First-principles data

Li2ZnSnSe4 (space group Pc), Cr on Sn's site, in the growth that favours it most | r²SCAN with HSE06 band edges | formation energy with Fermi level in mid gap 1.26 eV
hexagonal Be3F9RbZn (space group #188), neutral Zn vacancy defect (Vac_Zn), under zinc-rich conditions | r2SCAN | formation energy 10.74 eV
(010) orthorhombic F4MgSr surface (space group #36), outermost layer F, subsurface SrF | r2SCAN | surface energy 0.46 J/m2
(010) monoclinic Au3P7Sn surface (space group #11), outermost layer half a layer of AuSnP, subsurface Au | r2SCAN | tensile surface stress averaged over directions 0.2 N/m
BaAg (space group Pnma), Ag and Ba on each other's sites, charge: 0 | r2SCAN | energy to exchange two nearby atoms 2.55 eV
WOBr4 (space group I4), Tb on W's site | r²SCAN+rVV10 with HSE06 band edges (remark: further charges may be stable) | zero phonon line (hole capture at charge -2) 1.43 eV | relaxation energy (hole capture at charge -2) 0.69 eV | mean phonon energy (hole capture at charge -2) 7 meV | lower bound on the Huang Rhys factor (hole capture at charge -2) 94.2 | classical barrier to nonradiative capture (hole capture at charge -2) 0.20 eV | emission peak if radiative (hole capture at charge -2) 0.74 eV
Pt3In0.5Zr0.5 (space group #221), chemically disordered alloy | r2SCAN | mixing energy -37.1 meV/atom | interaction parameter -0.593 eV per shared site | density 17.62 g/cm³ | volume above Vegard's law 0.0 %
tetragonal BaSe2 (space group #139) | r²SCAN+rVV10 | energy above hull 78 meV/atom | cohesive energy 4.11 eV/atom | density 5.05 g/cm³; vs measured: BaSe2 (ThC2 type, C2/c): density 4.94 g/cm³ (X-ray diffraction)
Sr13Rh2 (space group P-1), (10-3) surface, ending in Sr over Sr11Rh2 | r2SCAN | outer atoms move out from slab middle (Sr) 0.02 Å
monoclinic HfO2 (space group P21/c), Ti on Hf's site next to interstitial N | HSE06 (remark: Ti_Hf–N_i(+5) may not be converged; Ti_Hf–N_i can rearrange into a lower defect; N_i can rearrange into a lower defect) | binding energy (positive if they attract) (Fermi level at the host's own trapped hole's level) 1.33 eV
Mg2ZnO3 (space group Cmc21), Li on Mg's site | HSE06 (remark: further charges may be stable) | transition level above valence band (0/-1) 0.92 eV | transition level below conduction band (0/-1) 3.38 eV
trigonal FRhS (space group #156), Br atom occupying a S lattice site (Br_S) | HSE06 | transition level above valence band (+1/0) 1.28 eV | transition level below conduction band (+1/0) 0.76 eV | transition level above valence band (0/-1) 1.91 eV | transition level below conduction band (0/-1) 0.14 eV
rhombohedral BiSe3Si (space group #148), Bi vacancy defect (Vac_Bi), at the chemical potential limit most favorable to the defect | r²SCAN+rVV10 with HSE06 band edges (remark: further charges may be stable) | formation energy with Fermi level at valence band top (charge -3) 2.68 eV
monoclinic CdCu2GeSSe3 (space group #8), Cu vacancy defect (Vac_Cu) | HSE06 | transition level above valence band (0/-1) 0.04 eV | transition level below conduction band (0/-1) 0.98 eV
triclinic N2OSrW (space group #1), O vacancy defect (Vac_O), site 1a: 0.49 0.0 0.04 | r²SCAN with HSE06 band edges (remark: further charges may be stable) | transition level above valence band (+2/0) 1.18 eV | transition level below conduction band (+2/0) 0.22 eV
cubic ZnIn2S4 (space group Fd-3m), Zn vacancy, in the growth that favours it most | r²SCAN with HSE06 band edges (remark: further charges may be stable) | formation energy with Fermi level in mid gap 1.10 eV